Computed values

compound  method  ΔEv (film relative to the substrate) [eV]  ΔEc (film relative to the substrate) [eV]
BaF2(111)/Mg2Si(111) stack  r²SCAN+rVV10 with HSE06 band edges  -7.10  1.20
P21/m V2O5(001) on P-3m1 CaO2H2(0001)  r²SCAN+rVV10 with HSE06 band edges  -1.61  -4.92
ZnGeAs2(110)/Ge(110) stack  r²SCAN+rVV10 with HSE06 band edges  -0.467  -0.117
Na2PtO2(011)/AgAlS2(101) stack  r²SCAN+rVV10 with HSE06 band edges  1.47  1.47